Formula, Symmetry, Method, Remark, Alloy formation enthalpy from the R-3m parent compounds Ca2RuZn3 and Cd2RuZn3 [meV per atom]
Zn3RuCdCa, No. 160, WC, doubtful: it includes the strain energy of another functional's geometry, -74.22